Simulation summary

Task: estimate the r2SCAN+U result for the (11-20) face of FeAuF6 (R-3) (terminated by F over F and F, from the bulk band edges).
Answer: VBM depth below vacuum 8.97 eV